[r²SCAN+rVV10] monoclinic La2In2BiSb3 (space group Pm, no. 6): B_0 = 57 GPa
[r²SCAN+rVV10] orthorhombic KLi2Ba3Ag2Po2Te6 (space group Cmm2, no. 35): B_0 = 35 GPa
[r²SCAN] cubic Ag9Zn2Si2 (space group I-43m, no. 217): B_0 = 99 GPa
[r²SCAN] tetragonal Mn2FeH5 (space group P4/nmm, no. 129): B_0 = 89 GPa
[r²SCAN] tetragonal MgAs2 (space group I4122, no. 98): B_0 = 42 GPa
[r²SCAN+rVV10] B2AsP (space group P-4m2): B_0 = 157 GPa
[r²SCAN] rhombohedral HgBe4Te4Se (space group R3m, no. 160): B_0 = 57 GPa
[r²SCAN] Hg2VO3 (space group P-1): B_0 = 37 GPa
[r²SCAN+U] Cu3TiTa3O11 (space group C2/c): B_0 = 221 GPa
[r²SCAN+rVV10] tetragonal SrPb4SeS4 (space group I4/m, no. 87): B_0 = 58 GPa
[r²SCAN+rVV10] tetragonal Pd2SiSe4 (space group I41/amd, no. 141): B_0 = 68 GPa
[r²SCAN] monoclinic Na2Mg3Te4 (space group Pm, no. 6): B_0 = 20 GPa
[r²SCAN] orthorhombic Bi4WO8Te (space group Pnc2, no. 30): B_0 = 65 GPa
[r²SCAN] FeAl3Si2 (space group Pbcn): B_0 = 126 GPa
[r²SCAN+rVV10] rhombohedral Ga2SnSe3 (space group R3m, no. 160): B_0 = 26 GPa
[r²SCAN] rhombohedral Ca2ScNbO6 (space group R3, no. 146): B_0 = 153 GPa
[r²SCAN+rVV10] trigonal KAl2GeAs (space group P3m1, no. 156): B_0 = 45 GPa
[r²SCAN] half-Heusler niobium iron antimonide: B_0 = 179 GPa
[r²SCAN] VBeSi (space group P63/mmc): B_0 = 158 GPa
[r²SCAN] MgGa2GeN4 (space group Pmn21): B_0 = 180 GPa
[r²SCAN] monoclinic ScHf2Ta3C6 (space group C2/m, no. 12): B_0 = 279 GPa
[r²SCAN] orthorhombic KNa2PO4 (space group Pna21, no. 33): B_0 = 46 GPa
[r²SCAN+rVV10] monoclinic Sc6O4Se5 (space group C2/m, no. 12): B_0 = 93 GPa
[r²SCAN+rVV10] tetragonal indium(II) oxide (space group I4/mmm, no. 139): B_0 = 99 GPa